Computed values

According to r2SCAN+rVV10, CsMo3S6 (P-62m) (remark: the magnetic order is undecided) has a largest atom-resolved magnetic moment of 0.21 Bohr magnetons, a volume magnetization μ0M of 0.05 T, a magnitude of the spin polarisation P at the Fermi energy of 68 % and an energy by which FM order is favored over the best competing order of 0.0 meV per magnetic atom.